Calculated properties

HfVO4 (space group I-4m2, tetragonal) / PBEsol / near-Fermi-level density of states (DOS, window half-width ≈ 0.2 eV): 0.558 states/eV per atom / near-EF spin polarization: 95.45 % / maximum spin magnetic moment on a single atom: 0.987 Bohr magnetons